Formula & Case & Functional & Remark & Differential reaction energy per molecule from 3.19 to 3.99 molecules/nm² (negative = favorable) [eV] & Differential reaction energy per molecule from 3.99 to 5.32 molecules/nm² (negative = favorable) [eV] \\
\hline
bare (110) surface of RuAl & ordered monolayer of the alkyne C20H38 (R-C≡CH → RCC* + ½ H2, R = octadecyl) & rev-vdW-DF2 & not checked against measurements; r2SCAN+rVV10's magnetism here may be an artefact; a small difference, which magnifies errors & -4.1 & -3.0 \\